Calculated properties

Crystal & Space group & Theory & Longitudinal speed of sound in a polycrystal [km/s] & Transverse speed of sound in a polycrystal [km/s] & Elastic Debye temperature [K] \\
\hline
ErYAgCd & F$\bar{4}$3m, #216 & PET-OMat-S (machine-learned potential) & 3.459 & 1.811 & 206.6 \\
zinc-blende SiGe & F-43m & DFT-r2SCAN & 6.604 & 4.022 & 476.3 \\